ordered Mg₀.₇₅Hg₀.₂₅Se (P4̄3m) was studied in r²SCAN+rVV10, where its bulk elastic modulus equals 51 GPa.